First-principles data

mBEEF gives the (110) surface of MnAl [Pm-3m] (6.2 Å film) a work function of 4.71 eV.
DFT (PBEsol) gives a (10-10) film of AuBi (about 12 Å thick) a lattice parameter a of 4.575 Å, a b of 5.520 Å, a mean nearest-neighbor separation of 2.832 Å and a vertical distance between the top and bottom atoms of 10.15 Å.
PET-OMat-S+D3(BJ) (machine-learned potential) predicts that a sheet of In2Ga2SSe3 [#6] (1 layer) has an energy of cleavage of 0.29 J m-2.
DFT (PBEsol) gives Zr3Au3Cu2 [#189] a frequency of the lowest Γ-point optical mode (negative values denote imaginary frequencies) of 74.40 cm^-1.
r2SCAN meta-GGA gives the (100) surface of HgZn2SSe2 [I-4m2] (8.0 Å film) a surface formation energy of 0.32 J m-2.
HSE06 hybrid DFT gives a neutral In-on-Si antisite in CdIn2SiAs4 [I-42m] (32-atom cell, from the pure elements) (remark: doubtful: it includes the strain energy of another functional's geometry) a formation energy E_f of 0.77 eV.
r2SCAN meta-GGA gives AuAg2Sn [P4/mmm] a DOS near EF (about ±0.4 eV) of 0.293 states/eV per atom.
r2SCAN meta-GGA predicts that the (100) surface of MgHg2Zn2Te5 [#119] (4.5 Å film) has a surface formation energy of 0.20 J m-2.
HSE06 hybrid DFT gives the (001) surface of Tl2ZnF4 [#139] (6.9 Å film) a surface formation energy of 0.05 J m-2.
DFT-LDA gives a neutral Se-on-Te antisite defect (next to 2 Cd and 2 Zn) in CdZn3Se2Te2 [#38] (32-atom cell) a computed widest band gap in the vicinity of the Fermi level of 0.483 eV and a computed HOMO-LUMO gap of 0.483 eV.
HISS predicts that the (100) surface of BaAg2BSe4 [#121] (17.0 Å film) has a computed band-gap energy of 0.00 eV.
HSE12 gives the (010) surface of InGa3AlP5 [#8] (5.9 Å film) a computed minimum vertical band gap of 1.629 eV.